Computed values

Experimentally, undoped Ca2SnS4 (orthorhombic) has a band gap of 2.32 eV.
Q: What does PBEsol+D3(BJ) give for neutral Sn_Ca (8-fold site) in Ca2SnS4 (#40) (28-atom host supercell)?
A: The calculated widest gap near the Fermi level is 2.149 eV and the calculated gap between filled and empty levels is 2.149 eV.

Q: What does SevenNet-0 (machine-learned potential) give for HfZr5Sn2Ge (#38)?
A: The volume is 22.3 Å³ per atom.

Task: estimate the HISS result for ordered InP0.5As0.5 (#31).
Answer: calculated band gap 1.05 eV

Task: estimate the PBEsol result for CaLaCuTe3 (#11).
Answer: elastic Debye temperature 164.6 K

Q: What does r²SCAN+SOC give for In_Pd (site 3 of 3) in Pd5Sn (#12) (site fraction 1/30)?
A: The density of states within about 0.4 eV of the Fermi level is 0.582 states/eV per atom.

Task: estimate the PBEsol result for Na substituting for Mg in Mg2Si2PAs3 (C2) (1 in 8).
Answer: net spin moment of the cell 1 μB and largest spin moment on one atom 0.205 μB

Q: What does PBEsol give for Y2Pt2Sn (#127)?
A: The lattice constant a is 7.624 Å and the lattice constant c is 3.679 Å.

Task: estimate the HSE06 result for LaRhPdGa2 (#129).
Answer: calculated band gap 0.00 eV

Q: What does rev-vdW-DF2 give for the (111) surface of Mg6Ga2N (Fm-3m) (19.8 Å film)?
A: The calculated band gap is 0.00 eV.

Task: estimate the r²SCAN result for Fe_As in Cu3AsSe4 (#121) (site fraction 1/4).
Answer: substitution energy -0.71 eV

Q: What does HSEsol give for neutral Vac_Zn in SrIrNiZn (#160) (32-atom host supercell)?
A: The density of states within about 0.4 eV of the Fermi level is 0.358 states/eV per atom.

Q: What does BEEF-vdW give for HfCo2Ga (#194) (remark: doubtful: the cells may be in different spin or electronic states, so their differences needn't come from the stated change)?
A: The density of states within about 0.4 eV of the Fermi level is 1.183 states/eV per atom.

Q: What does r²SCAN give for Sn_Sb (site 3 of 6) in InGa2Sb3 (#156) (site fraction 1/18)?
A: The lattice constant a is 4.434 Å, the lattice constant c is 21.76 Å, the mean distance from the doped site to its 4 nearest neighbours is 2.643 Å and the change in volume per atom is -0.436 %.

Task: estimate the r²SCAN-L result for Cr3Si-type V3Pt.
Answer: density of states within about 0.4 eV of the Fermi level 1.234 states/eV per atom

Task: estimate the HSE06 result for the Mg2LaZn2Sn2(11-20) surface (#166) (slab thickness = 9.4 Å).
Answer: work function 3.87 eV

Task: estimate the N12-SX result for kesterite Cu2ZnSnSe4.
Answer: calculated gap between filled and empty levels 0.765 eV

Task: estimate the GFN1-xTB (tight binding) result for Ga13Si2Al5B5As25 (Cm) (middle pair).
Answer: interaction energy of the pair (negative for attraction) 0.190 eV

Task: estimate the PBEsol result for the Mg3Pd4Al2(10-11) surface (#164) (slab thickness = 10.3 Å).
Answer: surface energy 1.64 J/m²

Task: estimate the r²SCAN+D3(BJ) result for YSc3CNS2 (C2/m).
Answer: density of states within about 0.4 eV of the Fermi level 0.249 states/eV per atom and energy of mixing from Y4CNS2 and Sc4CNS2 in the P2/m structure 43.36 meV/atom

Q: What does OFR2 give for CsHgInCl6 (#149)?
A: The electron effective mass is 0.72 electron masses.

Q: What does mBEEF give for neutral Vac_In in a sheet of InGeS3 (30-atom simulation cell, with respect to the elemental phases) (remark: doubtful: it includes the strain energy of another functional's geometry)?
A: The formation energy is 1.59 eV.

Task: estimate the LDA result for Te substituting for S in Cu2CdSiSSe3 (Cm) (1 in 4) (remark: doubtful: it includes the strain energy of another functional's geometry).
Answer: substitution energy 1.19 eV

Q: What does HSE06 give for the ordered CdS0.8Se0.2(100) surface (#82) (slab thickness = 4.6 Å)?
A: The surface energy is 0.62 J/m².

Task: estimate the HSEsol+SOC result for the (110) surface of CaY2Cu (P4/mmm) (9.9 Å film).
Answer: density of states within about 0.2 eV of the Fermi level 0.693 states/eV per atom

Task: estimate the r²SCAN result for O substituting for S (site 2 of 3) in LaS2 (Pnma) (1 in 32).
Answer: lattice constant a 8.194 Å, lattice constant b 16.39 Å, lattice constant c 4.152 Å, mean distance from the doped site to its nearest neighbour 1.692 Å and change in volume per atom -0.422 %

Experiment gives undoped MgSiO3 (enstatite, Pbca) a band gap of 8.8 eV (300 K, normal-incidence specular reflectance).
Q: What does HSE06 give for As_Mg in bridgmanite (MgSiO3) (#62) (site fraction 1/8)?
A: The calculated widest gap near the Fermi level is 2.669 eV, the calculated gap between filled and empty levels is 2.382 eV, the net spin moment of the cell is 1 μB and the largest spin moment on one atom is 0.287 μB.

Measurements on undoped Y2O3 (Ia-3) find a band gap of 5.6 eV (approximate value).
Q: What does HSE06 give for F_O (6-fold site) in A-type Y2O3 (#164) (site fraction 1/18)?
A: The calculated widest gap near the Fermi level is 5.131 eV and the calculated gap between filled and empty levels is 0.000 eV.

Task: estimate the HSE06 result for CaPdPtAu4 (I-4m2).
Answer: formation energy -0.42 eV per atom

Task: estimate the r²SCAN result for neutral Au_La (7-fold site) in La4Au2Ag3 (#164) (36-atom simulation cell, with respect to the elemental phases) (remark: doubtful: it includes the strain energy of another functional's geometry).
Answer: formation energy 0.19 eV

Q: What does HSE06 give for the (100) surface of TaIrZn2 (I-4m2) (4.2 Å film) (remark: doubtful: it includes the strain energy of another functional's geometry)?
A: The surface energy is 1.87 J/m².

Task: estimate the MEAM (force field) result for the Cu3Au-type VPt3(311) surface (slab thickness = 7.0 Å).
Answer: surface energy 2.58 J/m²

Task: estimate the PBEsol result for the (100) surface of Ta2Nb (I4/mmm) (9.8 Å film).
Answer: work function 3.82 eV